WMn (Cmmm) by PBE -> magnetic moment 0.66 μB per atom
L10 NiMn by LDA -> magnetic moment 0.00 μB per atom
orthorhombic NiFeB (Ima2), +3.6% biaxial strain in (001), no Poisson relaxation by PBE -> magnetic moment 0.86 μB per atom
rhombohedral NbV3Li3O8 (R-3m) by PBE+U (remark: not the ground state) -> magnetic moment 0.47 μB per atom
orthorhombic NiCo3Fe4 (Cmmm), -1.5% (001) biaxial strain by WC -> magnetic moment 2.06 μB per atom
cubic Cr4Mn3SrO12 (Im-3) by PBE+U -> magnetic moment 1.15 μB per atom
orthorhombic Ni4Co2RuMn (Pmm2) by AM05 -> magnetic moment 0.81 μB per atom
hexagonal Co2FeK3F9 (P63/mmc) by PBE+U -> magnetic moment 0.67 μB per atom
tetragonal Fe3YBa2O8 (P4/mmm) by PBE+U -> magnetic moment 0.00 μB per atom
monoclinic MnBa3O4F (C2/c) by PBE+U -> magnetic moment 0.44 μB per atom
orthorhombic Co3Fe (Pmm2), +1% biaxial strain in (001), no Poisson relaxation by rev-vdW-DF2 -> magnetic moment 1.77 μB per atom
cubic VRb4S4 (P-43m), +2% (110) biaxial strain by PBE -> magnetic moment 0.11 μB per atom